Simulation summary

Within PBEsol ΔSCF on r2SCAN+rVV10 geometries, a surface W atom (bonded to 10 W, and to Mo and Cl of the adsorbate; level with the adsorbate-free surface's top heavy atom; one of 2 alike) beside the adsorbed product of the step MoCl5 → MoCl4* + Cl* on adsorbate-free W(110) (coverage 0.88 per nm²) (remark: its lab check passed, but had no case like this; the product may have lower forms) is found to have a W 4f7/2 core-level binding energy relative to E_F (calibrated against one experimental peak) of 31.19 eV and a XPS chemical shift of W 4f7/2 from the substrate component of -0.20 eV.